DFT results

Compound; Space group; Case; Method; Remark; Distance between the Ir-Ir neighbours that the load stretches most (at 12.5% tensile strain) [Å]; Distance between the Ir-Ir neighbours that the load stretches most (at 15% tensile strain) [Å]; Distance between the Ir-Ir neighbours that the load stretches most (at 17.5% tensile strain) [Å]; Distance between the Ir-Ir neighbours that the load stretches most (at 20% tensile strain) [Å]; Distance between the Ir-Ir neighbours that the load stretches most (at 22.5% tensile strain) [Å]; Distance between the Ir-Ir neighbours that the load stretches most (at 25% tensile strain) [Å]
cubic Ir; Fm-3m, no. 225; pulled along [100] under a steady isostatic pressure of 4 GPa, otherwise free to deform, stress and strain zeroed after pressurization; r²SCAN; past the first instability in r2SCAN; 2.847; 2.877; 2.907; 2.939; 2.971; 3.005